Compound	Space group	System	Theory	Magnetization M [Bohr magnetons per atom]
NdSi2Zn2	I4/mmm	at 4 GPa	DFT-PBEsol	0.71
MnCl2 (manganese chloride)	C2/m	-	r²SCAN+rVV10	0.00